## atomic F adsorbed on bare Ni(111), coverage 1.20 per nm²
RPBE results
shortest bond from adsorbate F to surface Ni: 2.08 Å